{"formula": "tin(IV) sulfide (SnS2)", "sg": "I41/amd", "case": "substitutional iridium impurity at the tin site, 1-in-8 replacement", "xc": "r²SCAN", "net spin magnetic moment per cell [μB]": 1, "highest spin magnetic moment among all atomic sites [μB]": 0.350}
{"formula": "Cr3Se8Sn2", "sg": "C2/m", "case": "neutral chromium monovacancy (site 1 of 2), 26-atom host supercell", "xc": "HSEsol", "net spin magnetic moment per cell [μB]": 13.7, "highest spin magnetic moment among all atomic sites [μB]": 3.251}
{"formula": "stibnite Sb2S3", "sg": "Pnma", "case": "As substituting for S (2-fold site), 1 in 24", "xc": "r2SCAN+rVV10", "net spin magnetic moment per cell [μB]": 1, "highest spin magnetic moment among all atomic sites [μB]": 0.460}
{"formula": "Fe3Se4", "sg": "R-3", "case": "Ni substituting for Fe, 1 in 12", "xc": "HSE06", "net spin magnetic moment per cell [μB]": 28, "highest spin magnetic moment among all atomic sites [μB]": 2.931}
{"formula": "ilmenite-type nickel titanium oxide", "case": "substitutional yttrium impurity at the titanium site, 1-in-8 replacement", "xc": "LDA+U", "remark": "not the ground state", "net spin magnetic moment per cell [μB]": 15, "highest spin magnetic moment among all atomic sites [μB]": 1.704}
{"formula": "CaFe4O12Sr3", "sg": "Amm2", "case": "substitutional potassium impurity at the strontium site (site 3 of 3), 1-in-6 replacement", "xc": "PBEsol", "remark": "doubtful", "net spin magnetic moment per cell [μB]": 25.63}
{"formula": "Cl4KMgRb", "sg": "I4mm", "case": "substitutional bismuth impurity at the magnesium site, 1-in-5 replacement", "xc": "r²SCAN", "net spin magnetic moment per cell [μB]": 1, "highest spin magnetic moment among all atomic sites [μB]": 0.368}
{"formula": "ZnAlNO", "sg": "Pca21", "case": "C substituting for N, 1 in 8", "xc": "r²SCAN", "net spin magnetic moment per cell [μB]": 1, "highest spin magnetic moment among all atomic sites [μB]": 0.446}